Computed values

With RPBE, we obtain for gold self-diffusion along the Σ9 (114) symmetric grain boundary ([1-10] tilt axis) in fcc gold (remark: the same calculation in r2SCAN missed its lab check; may depend on the cell's width) an Au SIA migration energy along [22-1] of 0.32 eV.